{"compound": "indium phosphide", "space_group": "F-43m, No. 216", "system": "ordered alloy with aluminum at a site fraction x = 1/8 on the indium sublattice, charge-neutral In7AlP8 cell with F-43m symmetry, sheared on the (111) plane in the [11-2] direction, remaining stresses relaxed to zero", "method": "DFT (r2SCAN)", "In-P bond length (most elongated bond of this type) under a shear strain of 38.5% [Å]": 2.703, "In-P bond length (most elongated bond of this type) under a shear strain of 42% [Å]": 2.723, "In-P bond length (most elongated bond of this type) under a shear strain of 45.5% [Å]": 2.744}